Simulation summary

Formula  Case  Method  Remark  min. E_seg, E(most stable segregation site) − E(most stable site in bulk Ru) [eV]
hcp Ru (202̄1)[12̄10] symmetrical tilt grain boundary containing Sn  solute coverage of 1.39 nm⁻²  PBEsol  the same calculation in r2SCAN missed its lab check  -1.03